formula; case; theory; remark; ¹⁷O C_Q [MHz]; EFG asymmetry parameter η
a-InGaZnO4; "O atom (bonded to 2 Ga and 1 Zn; 3.92 Å from the defect) at an O vacancy (charge +2; the missing O was bonded to 2 In and 1 Ga; nearest metals In at 2.3 Å, Ga at 2.9 Å, In at 3.0 Å, Ga at 3.7 Å and Ga at 3.8 Å)"; r2SCAN meta-GGA; "such values missed their lab check; a learned potential made the glass"; 5.57; 0.81